Simulation summary

At the HSE06-D3(BJ) on r2SCAN+rVV10 geometries level, monolayer PtSe2 on a polar monolayer of α-In2Se3-type Al2Se3 (1×1 on 1×1 cells, the polar layer strained to fit, the polar layer's dipole towards PtSe2, which lies on its fourfold side) (remark: not checked against measurements) shows an electrostatic potential step ΔV (upper minus lower vacuum) of 1.879 V.